Simulation summary

Calculations on cubic Ba2BiTaO6 [Fm-3m] (-0.75% uniaxial strain along [001]) with DFT-PBE (remark: without LO-TO splitting) yield a highest zone-center phonon of 782 cm⁻¹.
With DFT-PBE, we obtain for TaPtSi [F-43m, no. 216] a density of states within about 0.2 eV of the Fermi level of 1.172 states/eV per atom and a mean Fermi velocity of 2.635 10⁵ m/s.
Calculations on MgZn3O4 [P3m1, no. 156] ((0001) plane strained biaxially by -1%) with DFT-PBE yield a lowest optical phonon at the zone centre (negative if imaginary) of 74.31 cm⁻¹.
With Tersoff (force field), we obtain for cubic diamond (carbon) (uniaxially strained by -1% along [110]) an energy relative to the unstrained cell of 2.184 meV/atom and a uniaxial stress, positive in tension of -12.43 GPa.
With GW (G₀W₀@PBE), we obtain for Ge4S2SeTe [Pm] (-1% biaxial strain in the (001) plane) a computed smallest direct gap of 1.006 eV.
With DFT-PBEsol, we obtain for Hf4NbN5 [I4/mmm, no. 139] a volume of 11.2 Å³ per atom.
Calculations on Ba3Ti2SnO9 [Cmmm, no. 65] (uniaxially strained by +1.2% along [100]) with DFT-r2SCAN (remark: doubtful) yield a hole mass (harmonic mean over directions) of 1.253 m_e.
Calculations on InGaSe3 [P63/mmc, no. 194] with DFT-r2SCAN yield a formation energy of -0.51 eV per atom.
With PET-OMat-S (machine-learned potential), we obtain for Pb2Hg6SeSTe6 [R3m, no. 160] a volume of 37.1 Å³ per atom.
With HSE06@PBE, we obtain for SiS2-type beryllium dibromide (uniaxially strained by +3% along [001]) a computed band gap of 6.44 eV.
Calculations on Hf3ZrS4Se4 [P3m1, no. 156] with PBE+D3(BJ) yield a hole mass (harmonic mean over directions) of 0.287 m_e.
With PBE+D3(BJ), we obtain for SeS2 (selenium disulphide) [C2, no. 5] (C2-type order, 33% pairs of dissimilar atoms) a volume of 23.8 Å³ per atom.